## 3C-silicon carbide [F-43m], Zn_Si defect
DD-RSH-CAM results
closest zinc–carbon distance, charge state +1: 2.07 Å
magnitude of the Zn displacement from its lattice site for defect charge +1: 0.01 Å
closest zinc–carbon distance, charge state 0: 1.99 Å
magnitude of the Zn displacement from its lattice site for defect charge 0: 0.06 Å
closest zinc–carbon distance, charge state -1: 2.02 Å
magnitude of the Zn displacement from its lattice site for defect charge -1: 0.09 Å